monoclinic Ga2O3(100) covered by KMgF3(110) by r2SCAN+rVV10 → work of separation 0.664 J/m², shortest distance across 1.99 Å, interface dipole -1.29 eV